crystal	symmetry	theory	remark	result
LaY₃Ag₂	P4/mmm	MACE-MPA-0 (machine-learned potential)	-	modulus of rigidity (Hill average) 24.09 GPa; VRH-averaged elastic modulus E 60.97 GPa; elastic constant C11 78.19 GPa; elastic constant C12 32.04 GPa; elastic constant C13 30.47 GPa; elastic constant C33 54.28 GPa
InGaTe₂S	Cm	MACE-MPA-0+D3(BJ) (machine-learned potential)	-	modulus of rigidity (Hill average) 12.16 GPa; VRH-averaged elastic modulus E 31.85 GPa; highest zone-center phonon frequency of the computed cell 306.8 cm-1; excess enthalpy over a mechanical mixture of Cmc21 InGaS₃ and Cmc21 InGaTe₃ 43.79 meV per atom; polycrystalline Poisson's ratio ν (Hill average) 0.310
RhNiCu	P4mm	SevenNet-0 (machine-learned potential)	-	modulus of rigidity (Hill average) 51.42 GPa; VRH-averaged elastic modulus E 140.7 GPa; elastic constant C11 274.6 GPa; elastic constant C12 139.6 GPa; elastic constant C13 162.7 GPa; elastic constant C33 172.4 GPa
TiRhGe	P-62m	PET-MAD-S 1.6 (machine-learned potential)	-	modulus of rigidity (Hill average) 61.95 GPa; VRH-averaged elastic modulus E 165.5 GPa; elastic constant C11 266.6 GPa; elastic constant C12 119.5 GPa; elastic constant C13 135.4 GPa; elastic constant C33 205.9 GPa
Sn5SSe2Te2	R3m	PBEsol	-	modulus of rigidity (Hill average) 30.62 GPa; VRH-averaged elastic modulus E 76.97 GPa; elastic constant C11 92.66 GPa; elastic constant C12 26.89 GPa; elastic constant C13 40.72 GPa; elastic constant C33 72.85 GPa
Fe8B3C	P422	r2SCAN	doubtful	modulus of rigidity (Hill average) 131.6 GPa; VRH-averaged elastic modulus E 334.6 GPa; elastic constant C11 442.9 GPa; elastic constant C12 148.7 GPa; elastic constant C13 163.0 GPa; elastic constant C33 363.9 GPa
Na₂ScBiS₄	P2/m	PBEsol	-	modulus of rigidity (Hill average) 30.51 GPa; VRH-averaged elastic modulus E 75.83 GPa; polycrystalline Poisson's ratio ν (Hill average) 0.243; vL (polycrystal) 4.676 km s⁻¹; transverse elastic wave velocity in the polycrystal 2.726 km s⁻¹
In₃AlAs₂Sb₂	P3m1	PBEsol	-	modulus of rigidity (Hill average) 22.47 GPa; VRH-averaged elastic modulus E 58.67 GPa; elastic constant C11 80.41 GPa; elastic constant C12 37.74 GPa; elastic constant C13 28.47 GPa; elastic constant C33 102.3 GPa